Computed values

[r²SCAN] amorphous InGaZnO_x (In/Ga/Zn molar ratio 4/2/3), O atom (neighbours Ga at 1.84 Å (which has 3 O), Zn at 1.90 Å (4 O), In at 2.08 Å (5 O); 2.02 Å from the defect) at an O vacancy holding one H (charge +1; as H on metal; the missing O was bonded to 2 In and 2 Ga; nearest metals Ga at 1.8 Å, Ga at 2.1 Å, In at 2.5 Å, In at 2.5 Å and Zn at 3.2 Å) (remark: such values missed their lab check; a learned potential made the glass): C_Q(¹⁷O) = 5.53 MHz, asymmetry parameter of the nuclear quadrupole interaction = 0.22
[r²SCAN] reduced-density amorphous InGaZnO4 (ρ = 4.75 g cm⁻³), O atom (bonded to 2 In and 2 Zn at 2.05 to 2.21 Å), defect-free, melt-quenched sample 4 (remark: such values missed their lab check; a learned potential made the glass): C_Q(¹⁷O) = 2.39 MHz, asymmetry parameter of the nuclear quadrupole interaction = 0.78